r2SCAN meta-GGA gives Zn$_{4}$SeS$_{3}$ (P$\bar{4}$3m, no. 215) a density of 4.462 g/cm³, a mean distance to the nearest neighbour of 2.353 Å, a lattice constant a of 5.457 Å, a mean distance from S to its 4 nearest neighbours of 2.343 Å and a mean distance from Se to its 4 nearest neighbours of 2.425 Å.
r2SCAN meta-GGA predicts that Ag$_{4}$SrP$_{2}$ (R$\bar{3}$m, no. 166) has a density of 6.939 g/cm³, a mean distance to the nearest neighbour of 2.693 Å, a lattice constant a of 4.474 Å, a lattice constant c of 24.07 Å and a mean distance from the P site to its 4 nearest neighbours of 2.609 Å.
In experiments on CaO2 (I4/mmm), the density is 3.23 g/cm³. r2SCAN meta-GGA gives CaO$_{2}$ (calcium peroxide) (C2/c, no. 15) a density of 3.154 g/cm³, a mean distance to the nearest neighbour of 1.790 Å, a lattice constant a of 6.768 Å, a lattice constant b of 3.636 Å, a lattice constant c of 6.996 Å and a β of the conventional cell of 118.2 °.
r2SCAN meta-GGA predicts that CuNi4AlP (P4/mmm) has a density of 7.405 g/cm³, a mean distance to the nearest neighbour of 2.311 Å, a lattice constant a of 3.605 Å, a lattice constant c of 6.149 Å and a mean distance from the Cu site to its 12 nearest neighbours of 2.534 Å.
DFT (PBEsol) gives Y4Pd3PtBi4 (P-43m) a density of 9.705 g/cm³, a mean distance to the nearest neighbour of 2.861 Å, a lattice constant a of 6.633 Å and a mean distance from the Y site to its 4 nearest neighbours of 2.872 Å.
HSE06 hybrid DFT gives Ba$_{3}$RaF$_{8}$ (Pm$\bar{3}$m, no. 221) a density of 5.358 g/cm³, a mean distance to the nearest neighbour of 2.701 Å, a lattice constant a of 6.256 Å, a mean distance from Ra to its 8 nearest neighbours of 2.745 Å and a mean distance from Ba to its 8 nearest neighbours of 2.697 Å.
rVV10 predicts that NiTeSe$_{4}$ (P$\bar{1}$, no. 2) has a density of 5.842 g/cm³, a mean distance to the nearest neighbour of 2.537 Å, a lattice constant a of 3.796 Å, a lattice constant b of 5.944 Å, a lattice constant c of 6.751 Å and a mean distance from the Ni site to its 6 nearest neighbours of 2.479 Å.
r2SCAN meta-GGA predicts that CoPtAl2 (P21) has a density of 9.500 g/cm³, a mean distance to the nearest neighbour of 2.447 Å, a lattice constant a of 4.746 Å, a lattice constant b of 4.768 Å, a lattice constant c of 4.757 Å and a β of the conventional cell of 90.08 °.
r2SCAN meta-GGA gives ZnAu (R$\bar{3}$m, no. 166) (superlattice with 4/4 periodicity) a density of 13.54 g/cm³, a mean distance to the nearest neighbour of 2.730 Å, a lattice constant a of 2.875 Å, a lattice constant c of 53.93 Å, a mean distance from Au to its 12 nearest neighbours of 2.894 Å and a mean distance from Zn to its 12 nearest neighbours of 2.776 Å.
r2SCAN meta-GGA gives YCoH$_{6}$ (R$\bar{3}$m, no. 166) a density of 4.348 g/cm³, a mean distance to the nearest neighbour of 1.611 Å, a lattice constant a of 4.292 Å, a lattice constant c of 11.05 Å and a mean distance from the Y site to its 12 nearest neighbours of 2.372 Å.
r2SCAN meta-GGA gives Mg$_{2}$CdTeSe$_{2}$ (Cc, no. 9) a density of 4.211 g/cm³, a mean distance to the nearest neighbour of 2.622 Å, a lattice constant a of 7.539 Å, a lattice constant b of 13.11 Å, a lattice constant c of 7.557 Å and a β of the conventional cell of 109.4 °.
r2SCAN meta-GGA predicts that Hf$_{2}$CuC (P6$_{3}$/mmc, no. 194) has a density of 11.71 g/cm³, a mean distance to the nearest neighbour of 2.408 Å, a lattice constant a of 3.256 Å, a lattice constant c of 13.36 Å and a mean distance from the Hf site to its 3 nearest neighbours of 2.285 Å.
HSE06+D3 gives Al$_{2}$Se$_{2}$ClBr (Cm, no. 8) a density of 3.050 g/cm³, a mean distance to the nearest neighbour of 2.254 Å, a lattice constant a of 14.71 Å, a lattice constant b of 3.792 Å, a lattice constant c of 6.413 Å and a β of the conventional cell of 95.21 °.
r2SCAN meta-GGA gives In$_{2}$Ga$_{3}$Sb$_{5}$ (R3m, no. 160) a density of 5.542 g/cm³, a mean distance to the nearest neighbour of 2.700 Å, a lattice constant a of 4.457 Å, a lattice constant c of 54.73 Å and a mean distance from the Sb site to its 4 nearest neighbours of 2.733 Å.
HSE06 hybrid DFT gives In2Ga3P4Sb (Cm) a density of 4.729 g/cm³, a mean distance to the nearest neighbour of 2.429 Å, a lattice constant a of 13.55 Å, a lattice constant b of 4.074 Å, a lattice constant c of 9.997 Å and a β of the conventional cell of 119.4 °.
Measurements on NaNO2 (Imm2) find a density of 2.15 g/cm³. r2SCAN meta-GGA gives NaNO$_{2}$ (sodium nitrite) (Amm2, no. 38) a density of 2.246 g/cm³, a mean distance to the nearest neighbour of 1.575 Å, a lattice constant a of 3.082 Å, a lattice constant b of 5.360 Å, a lattice constant c of 6.175 Å and a mean distance from the Na site to its 10 nearest neighbours of 2.705 Å.